{"formula": "the reaction Mo(CH2CHCHCH2)3* + O* → Mo(CH2CHCHCH2)2* + CH2CHCH(CH2)O* on Mo(110) precovered with 9.1 O per nm²", "case": "1.75 nm² cell", "xc": "rev-vdW-DF2", "remark": "this method missed its lab check on clean surfaces' barriers; the barrier may be too high, as the path starts above the reactants' lowest state; the layer rearranges into a higher form than its reference, and a lower one may exist; only an estimate, as no saddle converged", "activation barrier from the separately adsorbed reactants [eV]": 3.60}